DFT results

Within DFT (r2SCAN), Rb<sub>2</sub>UO<sub>4</sub> (space group No. 139) is found to have a one-dimensional r.m.s. amplitude of vibration of rubidium atoms at 298 K of 0.121 Å, a one-dimensional r.m.s. amplitude of vibration of uranium atoms at 298 K of 0.071 Å and a one-dimensional r.m.s. amplitude of vibration of oxygen atoms at 298 K of 0.118 Å.
Ca2Te2O7 (space group Cm) was studied in DFT (r2SCAN), where its low-frequency dielectric constant equals 19.2.